Calculated properties

With r2SCAN meta-GGA, we obtain for the Shockley partial with its Burgers vector at 90° to the dislocation line in cubic AlAs (aluminum arsenide) in F-43m (Burgers vector 1/6⟨112⟩, line along ⟨110⟩, glide plane (111), core structure: glide set, with the double-period reconstruction, dipole array with cores 20 Å apart) (remark: the same calculation in HSE06 missed its lab check) a topmost filled level over both cores, measured from the top of the bulk valence band, at a bulk gap of 1.81 eV of 0.78 eV and a LUMO energy above the bulk valence-band edge, both cores considered, with a bulk bandgap of 1.81 eV of 1.29 eV.

Calculations on the 30° 1/3⟨1-100⟩ partial dislocation on the basal plane in hexagonal SiC (silicon carbide) in P6_3mc (4H polytype, Burgers vector 1/3⟨1-100⟩, line along ⟨11-20⟩, glide plane (0001), core structure: glide set, with its core atoms paired along the line, dipole array with cores 17 Å apart) with r2SCAN meta-GGA (remark: the same calculation in HSE06 missed its lab check) yield a topmost filled level over both cores, measured from the top of the bulk valence band, at a bulk gap of 2.61 eV of 0.44 eV and a LUMO energy above the bulk valence-band edge, both cores considered, with a bulk bandgap of 2.61 eV of 2.44 eV.